First-principles data

compound, symmetry, system, experimental value, method, remark, result
tetragonal Cd₂ZrO₄, "I4₁/amd, No. 141", "substitutional Cl on the O site, 1 in 16", -, PBE, -, calculated largest gap near EF 1.688 eV; calculated occupied-unoccupied gap 0.000 eV
tetragonal HgBa₂CoO₄, "P4/mmm, No. 123", -, -, PBEsol, -, electronic DOS in a window of about ±0.4 eV centered on the Fermi energy 0.364 states/eV per atom; spin polarisation of the electronic states near the Fermi level -51.27 %; largest local spin magnetic moment μ_spin 1.673 μB
rhombohedral ordered SnSe₀.₅Te₀.₅ (112̄0), "R3̄m, No. 166", 4.3 Å film, -, PBEsol, -, electron affinity χ 3.8 eV
tetragonal Co₂Ag, "I4/mmm, No. 139", -, -, PBEsol, -, elastic constant C12 91.89 GPa; elastic constant C13 146.5 GPa; elastic constant C33 209.9 GPa; elastic constant C44 94.40 GPa; largest local spin magnetic moment μ_spin 1.629 μB; Voigt-Reuss-Hill Poisson ratio ν_VRH 0.319
wurtzite InAs, P63mc, "(10-10) surface, 11.2 Å film", InAs (F-43m): ionisation energy 5.31 eV (photothreshold), WC, -, ionisation energy 4.9 eV
rhombohedral Al₂CS (112̄0), "R3m, No. 160", 6.9 Å film, -, HSE06@PBE, -, electron affinity χ 3.4 eV
WMoSe₂STe, -, 2D form, -, Stillinger-Weber (force field), -, E_mix (reference: WMoS₃Te and WMoSe₃Te sheets of the same type) 6.295 meV atom⁻¹
Zn6S2Se3Te, P3m1, "neutral S-on-Se antisite (site 1 of 3), 36-atom cell", -, AM05+U, -, calculated largest gap near EF 0.588 eV; calculated occupied-unoccupied gap 0.588 eV
AlB2-type YB₂, -, -, a = 3.3 Å (AlB2 type), PBEsol, -, cell parameter a 3.274 Å; c lattice constant 3.821 Å
monoclinic W₂Mo₂Se₇Te, "Pm, No. 6", "neutral vacant Se site (site 7 of 7), 24-atom cell, from the pure elements", -, PET-OMat-S (machine-learned potential), doubtful: it includes the strain energy of another functional's geometry, formation enthalpy 2.8 eV
LuOF, R-3m, "(0001) surface, 12.4 Å film", -, LDA, -, calculated bandgap energy 4.6 eV
rhombohedral ordered In₀.₂₅Ga₀.₇₅P, "R3m, No. 160", "neutral H in an interstitial position, 32-atom cell, from the pure elements", -, PET-OMat-S (machine-learned potential), -, formation enthalpy 1.1 eV
tetragonal SnSi₂Ge₃ (100), "I4̄m2, No. 119", "8.1 Å film, hydrogen-capped", -, PET-MAD-S 1.6 (machine-learned potential), -, surface energy referenced to the bulk and molecular H₂ 0.354 J m⁻²
tetragonal ordered Mg₀.₅Cd₀.₅O (110), "P4/mmm, No. 123", 11.5 Å film, -, PW91, -, ionisation energy 4.3 eV
rhombohedral GeBiSbTe₄, "R3m, No. 160", "2D form, 1 layer", -, vdW-DF-C09, doubtful, ionisation energy 5.1 eV
zinc blende InN, -, "neutral In interstitial, 32-atom cell", -, PBEsol, -, maximum atomic displacement in the host lattice 1.915 Å